Computed values

We ran RPBE//rev-vdW-DF2 on SiH3Cl* dissociating to SiH3* + Cl* on Ni/Si-terminated NiSi(111) at 1.3 iPr-amd/nm² (1.54 nm² cell, iPr-amd: N,N'-diisopropylacetamidinate) (remark: not checked against measurements; an adsorbed state may be short-lived) and found that its reaction energy with each species adsorbed separately is -0.86 eV.

When the carbon-depositing step CNH* → NH* + C* on mixed aluminum/ruthenium-terminated RuAl(110) is calculated with rev-vdW-DF2 (remark: not checked against measurements), the reaction energy with each species adsorbed separately is -0.60 eV.